Simulation summary

Task: estimate the r²SCAN result for NiRu3La2 (R-3m, rhombohedral) (remark: doubtful: the average over energy may be far from the value at the Fermi level itself, and can even change the other way).
Answer: electronic density of states near the Fermi level (within about 0.4 eV) 0.835 states/eV per atom

Task: estimate the PBEsol result for SnGe7SeTe7 (P1, triclinic).
Answer: cell parameter a 4.166 angstrom, lattice constant b 7.403 angstrom and length of lattice vector c 14.45 angstrom